Relaxed structures from a DFT study of an O vacancy near the interface of amorphous Al2O3 on ZnO(11-20)

They can include metastable forms and reference structures, such as a clean host or a free molecule. Learned potentials proposed many of the starting structures, and made any amorphous part.

A reaction's end (Al50H2O138Zn64, charge +2), relaxed in HSE06:
254
Lattice="11.2082 0 0 0 10.4233 0 0 0 24.4161" pbc="T T T"
Zn 7.524 2.708 0.183
O 3.945 7.173 0.501
O 9.674 1.754 0.566
Zn 3.819 5.17 0.567
O 7.554 10.048 0.573
Zn 9.547 10.221 0.553
O 1.858 4.632 0.732
O 7.568 4.585 0.713
Zn 1.988 7.928 0.731
O 3.773 2.096 0.824
Zn 1.851 2.623 0.754
O 9.467 7.286 0.82
Zn 7.631 7.926 0.776
O 2.005 9.819 0.831
Zn 3.747 0.083 0.883
Zn 9.319 5.251 0.879
O 6.696 2.106 2.222
Zn 10.333 2.546 2.23
Zn 6.616 5.223 2.18
Zn 4.817 7.835 2.223
Zn 1.018 0.002 2.335
Zn 6.71 0.159 2.251
O 4.716 4.678 2.277
O 4.862 9.821 2.331
O 10.366 9.8 2.334
O 1.024 1.992 2.373
Zn 4.856 2.701 2.364
O 10.381 4.546 2.371
Zn 1.007 5.255 2.41
O 1.116 7.204 2.425
O 6.677 7.213 2.356
Zn 10.476 7.846 2.387
Zn 7.606 2.643 3.842
Zn 3.878 0.029 3.919
Zn 9.482 0.04 3.936
O 3.89 2.015 3.949
O 9.469 2.019 3.941
O 7.578 4.631 3.943
Zn 3.788 5.261 3.886
O 3.909 7.233 3.91
Zn 7.644 7.886 3.91
O 7.609 9.848 3.883
Zn 2.002 2.586 3.958
O 1.977 4.572 3.975
Zn 9.46 5.223 3.966
O 9.482 7.196 3.995
Zn 2.03 7.876 4.001
O 2.011 9.841 3.992
Zn 6.41 5.453 5.154
O 6.696 1.997 5.525
Zn 10.43 2.596 5.545
Zn 6.661 10.394 5.483
Zn 1.093 0.024 5.601
O 1.089 2.005 5.615
Zn 4.816 2.62 5.559
O 4.762 4.62 5.551
O 10.405 4.595 5.606
Zn 1.116 5.212 5.588
O 1.091 7.19 5.628
O 6.687 7.281 5.598
Zn 4.766 7.885 5.557
Zn 10.447 7.854 5.559
O 4.8 9.839 5.561
O 10.422 9.818 5.571
H 7.937 4.375 6.581
Zn 3.873 0.026 7.186
O 3.913 2.008 7.19
Zn 7.65 2.015 7.166
O 9.551 1.951 7.209
Zn 2.029 2.602 7.238
O 2.003 4.59 7.236
Zn 3.859 5.231 7.203
O 3.9 7.201 7.189
O 9.509 7.225 7.231
Zn 7.639 7.873 7.223
O 2.015 9.796 7.217
O 7.636 9.88 7.17
Zn 9.584 10.352 7.249
H 7.65 4.52 7.265
Zn 9.95 5.37 7.278
Zn 2.015 7.82 7.254
O 6.734 1.939 8.829
Zn 4.862 2.576 8.809
O 4.809 4.575 8.817
Zn 4.798 7.845 8.816
O 4.826 9.798 8.777
O 1.154 1.971 8.886
Zn 10.481 2.532 8.86
O 10.462 4.528 8.883
Zn 1.158 5.155 8.932
O 1.122 7.139 8.886
O 6.725 7.228 8.868
Zn 10.481 7.819 8.895
O 10.456 9.774 8.89
Zn 6.693 10.338 8.891
Zn 1.119 10.413 8.867
Zn 6.477 5.373 9.182
O 7.663 4.511 10.339
O 3.994 1.968 10.43
Zn 7.727 2.513 10.438
O 3.963 7.117 10.429
O 9.548 7.089 10.44
O 2.046 9.722 10.423
O 7.692 9.726 10.416
Zn 3.884 10.409 10.417
O 9.586 1.865 10.468
Zn 2.111 2.535 10.547
O 2.032 4.53 10.532
Zn 3.867 5.144 10.525
Zn 2.085 7.765 10.506
Zn 9.544 5.107 10.569
Zn 7.713 7.783 10.559
Zn 9.571 10.295 10.62
O 4.919 9.726 11.923
O 6.8 1.844 12.074
Zn 10.65 2.368 12.072
Zn 4.894 2.505 12.13
O 10.535 4.345 12.098
O 4.907 4.531 12.117
Zn 6.806 5.088 12.122
Zn 10.466 7.611 12.131
Zn 4.869 7.747 12.097
O 1.315 1.774 12.179
O 6.735 7.069 12.249
O 10.535 9.589 12.221
Zn 1.204 10.236 12.198
Zn 6.791 10.236 12.173
Zn 1.155 5.089 12.292
O 1.224 7.152 12.25
O 8.045 4.106 13.129
O 9.213 6.477 13.187
O 8.107 9.229 13.171
O 2.683 9.389 13.218
O 9.317 1.52 13.429
O 3.743 1.591 13.395
O 2.48 4.148 13.396
O 3.751 6.775 13.408
Al 7.781 2.437 13.468
Al 4.158 10.312 13.528
Al 3.99 5.026 13.649
Al 7.875 7.548 13.611
Al 2.291 7.749 13.605
Al 9.681 4.811 13.679
Al 2.2 2.376 13.829
Al 9.597 9.92 13.935
O 0.568 2.87 14.372
O 0.216 5.547 14.364
O 5.597 9.986 14.405
O 11.106 0.247 14.616
O 6.797 1.999 14.841
O 9.927 8.3 14.842
Al 10.399 1.932 14.866
O 4.931 4.204 14.867
O 9.52 3.691 15.095
O 1.367 8.122 15.104
Al 11.16 7.066 15.193
Al 1.281 4.336 15.317
O 7.514 7.301 15.339
Al 6.803 0.27 15.399
O 8.562 10.381 15.512
O 2.435 0.391 15.68
O 2.759 5.539 15.684
Al 1.002 9.863 15.724
O 2.525 2.98 15.764
Al 6.163 3.213 15.976
Al 3.788 4.143 16.272
O 6.874 4.847 16.265
O 4.977 7.705 16.323
Al 8.963 7.762 16.297
Al 6.296 6.51 16.444
O 10.141 1.806 16.619
O 10.3 6.633 16.657
Al 9.978 3.561 16.802
Al 3.173 1.498 16.86
O 4.652 2.679 16.943
O 0.37 4.356 16.886
Al 3.449 6.739 16.977
O 6.333 0.07 17.069
Al 9.455 0.169 17.092
O 11.104 9.729 17.207
O 7.281 2.74 17.367
O 4.558 5.372 17.462
Al 5.027 9.114 17.623
O 1.735 6.807 17.713
O 8.716 8.792 17.678
O 3.926 0.05 17.826
Al 7.436 4.569 17.922
Al 0.192 5.901 17.995
O 7.22 6.586 17.995
Al 7.031 1.252 18.233
O 9.202 4.43 18.152
O 2.156 1.599 18.423
O 3.875 7.888 18.4
O 8.68 0.726 18.621
O 2.782 4.154 18.852
Al 7.591 8.091 18.87
Al 11.111 9.037 18.86
Al 4.506 4.487 19.028
Al 1.331 3.047 19.099
O 10.702 7.313 19.121
Al 2.356 7.656 19.133
O 6.142 9.098 19.134
Al 2.836 0.139 19.179
O 6.263 4.175 19.229
O 1.637 9.249 19.296
O 10.871 2.392 19.359
O 0.4 4.752 19.416
Al 9.976 3.949 19.742
O 6.293 1.471 19.914
Al 9.69 1.265 20.075
O 10.393 9.953 20.192
O 8.651 2.779 20.306
Al 5.727 10.254 20.431
Al 6.975 3.129 20.499
O 2.18 6.649 20.476
O 8.156 7.729 20.492
Al 2.318 4.813 20.649
Al 9.804 6.963 20.625
O 3.923 10.307 20.637
O 4.185 4.733 20.767
O 1.778 3.043 20.865
O 9.472 5.238 20.887
O 6.874 4.368 21.795
O 11.028 7.621 21.763
O 6.638 9.644 21.821
Al 10.882 9.939 21.949
O 1.386 0.163 22.022
O 10.147 1.182 21.965
Al 5.283 5.077 22.078
O 5.457 6.835 22.133
Al 1.604 7.097 22.123
Al 7.098 7.777 22.092
Al 1.651 1.965 22.187
Al 3.141 10.111 22.307
O 1.842 5.281 22.351
Al 8.637 4.944 22.462
O 2.932 8.274 22.524
O 3.301 1.571 22.71
O 8.463 6.779 22.782
O 8.794 3.316 23.095
Al 10.127 2.281 23.349
Al 4.576 7.92 23.378
O 10.172 9.222 23.428
O 0.682 2.765 23.484
O 4.636 4.167 23.487
Al 10.226 7.36 23.523
O 6.12 1.566 23.633
Al 4.552 2.393 23.647
O 10.31 5.324 23.573
O 4.515 9.809 23.553
Al 6.357 10.153 23.578
Al 0.849 5.094 23.743
O 6.381 8.246 23.789
O 0.876 6.99 23.9
